Calculated properties

Q: What does PET-OMat-S (machine-learned potential) give for AlMo4W2Ti (R3m) (R3m order with 75% unlike pairs)?
A: The Voigt–Reuss–Hill shear modulus is 71.50 GPa, the Young's modulus (Voigt–Reuss–Hill average) is 193.3 GPa, the ω_max(Γ) of the simulation cell is 323.4 cm^-1, the relative energy vs. the R-3m ordering with 100% heteroatomic pairs is 3.407 meV per atom, the Voigt-Reuss-Hill Poisson ratio ν_VRH is 0.352 and the speed of sound (longitudinal, polycrystalline) is 5.354 km/s.

Q: What does mBEEF give for BiSbSe2Te (R-3m)?
A: The hole effective mass (harmonic mean over directions) is 0.826 m₀.

Q: What does DFT (r2SCAN) give for AlLaO (P4/nmm)?
A: The D(E) averaged from about 0.2 eV below to about 0.2 eV above E_F is 0.495 states/eV per atom, the C11 is 91.65 GPa, the C12 is 38.30 GPa, the C13 is 35.92 GPa, the C33 is 123.9 GPa and the C44 is -11.47 GPa.

Task: estimate the HISS+SOC result for ZnPt2Ge2 (P-3m1).
Answer: computed E_gap 0.00 eV

Task: estimate the DFT (PBEsol) result for Ta2ReS4Se2 (P3m1) (remark: doubtful: it includes the strain energy of another functional's geometry).
Answer: formation enthalpy -0.79 eV atom⁻¹

Task: estimate the HSE12 result for ScSb2O4Cl (P4/mmm) (on the lattice of LuSb2O4Cl).
Answer: computed E_gap 2.10 eV

Q: What does DFT (r2SCAN) give for Mg4TeSeS10 (P-1) (at 2 GPa)?
A: The V/N is 20.4 Å^3/atom.

Q: What does hybrid DFT (HSE06) give for LuScNb2Si2 (Ima2)?
A: The formation enthalpy is -0.72 eV atom⁻¹.

Task: estimate the DFT (r2SCAN) result for TlC4O2F2 (P-1) (+1.5% uniaxial strain along [010], other dimensions held) (remark: doubtful).
Answer: hole effective mass (harmonic mean over directions) 2.877 m₀

Q: What does PBEsol+DMFT give for Pt4Fe2MoCu (P4/mmm) (+0.75% biaxial strain in the (001) plane)?
A: The maximum long-time d-shell magnetic moment in the paramagnetic phase is 2.640 μ_B and the maximum equal-time d-shell moment is 2.849 μ_B.

Q: What does LAK give for IrY6O12 (R-3) (+4.5% uniaxial strain along [0001])?
A: The magnetic moment per atom is 0.16 μ_B/atom.

Task: estimate the PET-OMat-S (machine-learned potential) result for Sn2WO6 (P42/mnm).
Answer: C44 69.21 GPa, Voigt-Reuss-Hill Poisson ratio ν_VRH 0.312, speed of sound (longitudinal, polycrystalline) 6.193 km/s, isotropic aggregate V_S 3.236 km/s and θ_D^el 464.1 K